First-principles data

Formula & Space group & System & Theory & Remark & Result \\
\hline
monoclinic InGaZnO$_{4}$ & P2/m, no. 10 & nitrogen–silicon complex (N$_{O}$–Si$_{Ga}$), cation-ordered structure, O site coordinated by 2 Ga + 2 Zn (mean distance 2.03 Å), total magnetic moment 1 μB for q = +1 and 0 μB for q = 0 & HSE06 hybrid DFT & such values missed their lab check & Franck–Condon energy E$_{FC}$ in final charge state +1, from the ground-state geometry of initial charge state 0 1.12 eV; Huang–Rhys factor in charge state +1, starting from the geometry of charge state 0 40; effective phonon frequency ħΩ for charge state +1 in the +1/0 configuration coordinate diagram 23 meV; Franck–Condon energy E$_{FC}$ in final charge state 0, from the ground-state geometry of initial charge state +1 1.25 eV; Huang–Rhys factor in charge state 0, starting from the geometry of charge state +1 45; effective phonon frequency ħΩ for charge state 0 in the +1/0 configuration coordinate diagram 24 meV \\
4H-SiC & P63mc & Ge on Si's site next to a vacancy of C, on the hexagonal site of Si and the quasi-cubic site of C, net spin 0 μB at charge +2 and 1 μB at charge +1 & DD-r2SCAN & such values missed their lab check & Franck–Condon energy E$_{FC}$ in final charge state +2, from the ground-state geometry of initial charge state +1 0.61 eV; Huang–Rhys factor in charge state +2, starting from the geometry of charge state +1 15; effective phonon frequency ħΩ for charge state +2 in the +2/+1 configuration coordinate diagram 37 meV; Franck–Condon energy E$_{FC}$ in final charge state +1, from the ground-state geometry of initial charge state +2 0.52 eV; Huang–Rhys factor in charge state +1, starting from the geometry of charge state +2 13; effective phonon frequency ħΩ for charge state +1 in the +2/+1 configuration coordinate diagram 36 meV \\